First-principles data

compound  symmetry  theory  result
NaZnHf₂F₁₁  C2/m  r2SCAN shifted to the HSE06 gap  direct-transition absorption onset at α = 1 × 10⁴ cm⁻¹ 9.22 eV; theoretical blueshift of the absorption onset from the bandgap 0.31 eV; direct-transition absorption onset at α = 10 × 10⁴ cm⁻¹ 10.00 eV; direct contribution to the absorption coefficient at 589 nm 0.00 per μm; ideal PCE at 0.5 μm absorber thickness (direct transitions only) 0.0 %
Hg3BeTe4  I-42m  r2SCAN+rVV10  modulus of rigidity 17.8 GPa; modulus of elasticity in tension 47.4 GPa; Poisson ratio 0.33; density 7.50 g/cc; bulk modulus under hydrostatic loading 47.2 GPa; universal anisotropy index (5G_V/G_R + K_V/K_R − 6) 0.82
BaCa₃Pd  Pm-3m  r2SCAN  ε′(633 nm) -5.1; imaginary part of the dielectric function at 633 nm 8.1
MgMnP₄O₁₂  C2/c  r2SCAN+U  average Bader volume of Mg 4.8 Å³; average Bader volume of Mn 9.7 Å³; average Bader volume of P 2.8 Å³; average Bader volume of O 16.1 Å³